barium silver nitride (Ba2AgN) in R3m, #160 by r²SCAN+rVV10 => energy separation between the two highest valence bands 0.53 eV
calcium metastannate in Imma, #74 by r²SCAN => energy separation between the two highest valence bands 0.12 eV
discandium trisulfide in C2/c, #15 by r²SCAN => energy separation between the two highest valence bands 0.05 eV
Cs-Cd-Zn-Sn compound Cs4CdZnSn2 in C2/m, #12 by r²SCAN => energy separation between the two highest valence bands 0.45 eV